First-principles data

vacuum-separated ZrO2 (101) slab containing 8 cation planes and constructed from the non-centrosymmetric orthorhombic structure (space group Pca2_1), polar axis c, with 1 NH3 taken up on each face per 37 Å² cell by r2SCAN+rVV10 (remark: not checked against measurements; it may have no barrier to the lower form; only metastable) -> ECN of cation layer 1 from the P+ surface 5.8, ECN of cation layer 2 from the P+ surface 5.7, ECN of cation layer 3 from the P+ surface 6.5, ECN of cation layer 4 from the P+ surface 6.1, ECN of cation layer 5 from the P+ surface 6.3, ECN of cation layer 6 from the P+ surface 6.4
vacuum-separated Hf0.5Zr0.5O2 (011) slab containing 8 cation planes and constructed from the non-centrosymmetric orthorhombic structure (space group Pca2_1), polar axis c, Hf and Zr in alternate planes, with 3 × (O replaced by NH) on each face per 37 Å² cell by r2SCAN+rVV10 (remark: not checked against measurements; it may have no barrier to the lower form; only metastable) -> ECN of cation layer 1 from the P+ surface 5.6, ECN of cation layer 2 from the P+ surface 6.5, ECN of cation layer 3 from the P+ surface 6.6, ECN of cation layer 4 from the P+ surface 6.3, ECN of cation layer 5 from the P+ surface 6.4, ECN of cation layer 6 from the P+ surface 6.5
a free-standing (001) film of 6 cation layers cut from polar orthorhombic (Pca21) HfO2, polar axis c, bare, faces named by its polarization as cut by r2SCAN+rVV10 (remark: not checked against measurements; the film left that phase as it relaxed, and what it became depends on the search) -> ECN of cation layer 1 from the P+ surface 4.9, ECN of cation layer 2 from the P+ surface 6.4, ECN of cation layer 3 from the P+ surface 6.6, ECN of cation layer 4 from the P+ surface 6.6, ECN of cation layer 5 from the P+ surface 6.4, ECN of cation layer 6 from the P+ surface 4.9